Calculated properties

With PET-OMat-S (machine-learned potential), we obtain for Na replacing Hf (Na_{Hf}) in Hf2TiInC [P2/m, no. 10] (1 out of 12) a substitutional energy of 2.20 eV.
With HSE06 hybrid DFT, we obtain for Bi replacing Te (Bi_{Te}) (next to 2 Cu and 2 Zr) in Cu2ZrTe3 [C2/m, no. 12] (1 out of 12) (remark: doubtful: it includes the strain energy of another functional's geometry) a substitutional energy of 2.02 eV.
With PET-OMat-S (machine-learned potential), we obtain for As replacing Se (As_{Se}) in ZnGa2Se4 (zinc selenogallate) [P-42m, no. 111] (1 out of 16) a substitutional energy of 1.53 eV.
Calculations on Si substituting for Se in 1T-VSe2 [P-3m1] (1 in 18) with BEEF-vdW (remark: doubtful: it includes the strain energy of another functional's geometry) yield a substitutional energy of 2.20 eV.
With DFT (PBEsol), we obtain for Pt replacing Cu (Pt_{Cu}) in CuIn5 [I4/mcm, no. 140] (1 out of 4) (remark: doubtful) a substitutional energy of -1.49 eV.
Calculations on Zr on a lattice site (Zr_{Pd}) in fcc palladium (1 out of 27) with r2SCAN+D3(BJ)-ATM yield a substitutional energy of -4.26 eV.
With r2SCAN meta-GGA, we obtain for Cu replacing Pt (Cu_{Pt}) in Mg5YPt [Cmcm, no. 63] (1 out of 6) a substitutional energy of 2.30 eV.
With BEEF-vdW, we obtain for Fe replacing Ni (Fe_{Ni}) in PtNiCu2 [I4/mmm, no. 139] (1 out of 8) (remark: doubtful: it includes the strain energy of another functional's geometry) a substitutional energy of -0.19 eV.
Calculations on Zr replacing Hf (Zr_{Hf}) in Hf2Ni2AlSb [Fdd2, no. 43] (1 out of 8) with PET-MAD-S 1.6 (machine-learned potential) yield a substitutional energy of -0.19 eV.
Calculations on Zn replacing Ag (Zn_{Ag}) (3-fold site) in Ca2RuAg3O6 [C2/m, no. 12] (1 out of 9) with r2SCAN+D3(BJ) (remark: not the ground state; doubtful: it includes the strain energy of another functional's geometry) yield a substitutional energy of -1.27 eV.
Calculations on B substituting for C (site 3 of 3) in Sn3Si4C3 [P1] (1 in 9) with PET-OMAD-S (machine-learned potential) yield a substitutional energy of -0.62 eV.
Calculations on Ge replacing Al (Ge_{Al}) in RuCuAl2 [Fm-3m, no. 225] (1 out of 16) with HSE06 hybrid DFT yield a substitutional energy of 1.26 eV.
Calculations on I replacing Te (I_{Te}) in Ag3SiTe4 [I-42m, no. 121] (1 out of 16) with r2SCAN meta-GGA yield a substitutional energy of -0.44 eV.
Calculations on Si replacing Al (Si_{Al}) in BaZn3Al4 [P4/mmm, no. 123] (1 out of 16) with SevenNet-0 (machine-learned potential) yield a substitutional energy of 0.21 eV.
With HSE06 hybrid DFT, we obtain for Pb substituting for Cu in CuCrO2 [Cmcm] (1 in 8) (remark: doubtful: it includes the strain energy of another functional's geometry) a substitutional energy of 2.30 eV.
With TM, we obtain for Y replacing Ba (Y_{Ba}) in Ba4BiSe2 [I41/amd, no. 141] (1 out of 16) (remark: doubtful: it includes the strain energy of another functional's geometry) a substitutional energy of 1.10 eV.
With DFT (PBEsol), we obtain for Sb substituting for B in Mg3BN3 [P4/mmm] (1 in 8) (remark: doubtful) a substitutional energy of 5.60 eV.
Calculations on Cd replacing Hg (Cd_{Hg}) in ordered Mg0.5Hg0.5Te [Pmn21, no. 31] (1 out of 8) with r2SCAN+rVV10 yield a substitutional energy of -0.74 eV.
With TPSS, we obtain for Cu replacing Nb (Cu_{Nb}) in C15 NbCr2 [Fd-3m, no. 227] (1 out of 8) (remark: doubtful: it includes the strain energy of another functional's geometry) a substitutional energy of 1.16 eV.
Calculations on P replacing S (P_{S}) (next to 1 Cd and 3 Mg) in Mg3Cd4S4Se3 [P1, no. 1] (1 out of 8) with WC (remark: doubtful: it includes the strain energy of another functional's geometry) yield a substitutional energy of 3.22 eV.
Calculations on Ga substituting for Co in Nb2Fe3Co [R-3m] (1 in 4) with SevenNet-0 (machine-learned potential) yield a substitutional energy of -0.35 eV.
With SevenNet-0 (machine-learned potential), we obtain for Ag replacing Pt (Ag_{Pt}) (site 1 of 2) in YRh2Pt [C2/m, no. 12] (1 out of 9) a substitutional energy of 1.47 eV.
Calculations on Bi replacing Si (Bi_{Si}) (next to 5 Ir and 4 Ta) in TaIrSi [P21/m, no. 11] (1 out of 12) with r2SCAN meta-GGA yield a substitutional energy of 4.77 eV.
Calculations on Nb substituting for Ta in TaVW4Mo2 [P-4m2] (1 in 4) with r2SCAN+SOC yield a substitutional energy of 0.16 eV.
Calculations on W replacing Cr (W_{Cr}) in CrTi2MoN4 [P3m1, no. 156] (1 out of 4) with DFT (PBEsol) yield a substitutional energy of -0.21 eV.
With rVV10, we obtain for W replacing Pu (W_{Pu}) in PuOsB2 [Pnma, no. 62] (1 out of 8) (remark: doubtful: it includes the strain energy of another functional's geometry) a substitutional energy of 2.15 eV.
With r2SCAN meta-GGA, we obtain for O replacing N (O_{N}) in Ta2CN [Cmc21, no. 36] (1 out of 8) a substitutional energy of -1.91 eV.
Calculations on Si substituting for B in In3BN4 [P-43m] (1 in 8) with r2SCAN+SOC yield a substitutional energy of -2.16 eV.
With DFT (PBEsol), we obtain for Pd replacing Rh (Pd_{Rh}) in IrRh2Co4 [C2/m, no. 12] (1 out of 10) a substitutional energy of 0.19 eV.
With r2SCAN meta-GGA, we obtain for O replacing N (O_{N}) (next to 4 Ti and 2 Zr) in ZrTi2MoN2 [P2/m, no. 10] (1 out of 8) a substitutional energy of -1.59 eV.
With HSE06 hybrid DFT, we obtain for Ta replacing Mo (Ta_{Mo}) (next to 3 Mo, 1 Ti and 12 V) in TiV8Mo3 [P3m1, no. 156] (1 out of 9) a substitutional energy of -0.57 eV.
Calculations on K replacing Sr (K_{Sr}) in Sr6TiO8 [Fm-3m, no. 225] (1 out of 12) with DFT (PBEsol) yield a substitutional energy of 4.25 eV.